Calculated properties

We ran r²SCAN+rVV10 on a single Ta adatom on monolayer WSe2 and found that its distance to the nearest Se atom (at the easiest hop's saddle) is 2.55 Å, its height above the clean surface's outermost atom (at the easiest hop's saddle) is 1.90 Å, its Bader charge (at the easiest hop's saddle) is 0.59 e and its magnitude of its Hirshfeld spin moment (at the easiest hop's saddle) is 3.54 μB.